* tetragonal zircon BiVO4 (I41/amd), temperature: 1200: PET-MAD corrected by r²SCAN difference between the largest and the smallest expansion along the cell's axes, from 300 K to 1200 K, in dynamics under a potential corrected by DFT 9.1 10⁻⁶/K, size of the mean linear thermal expansion from 300 to 1200 K 10.3 10⁻⁶/K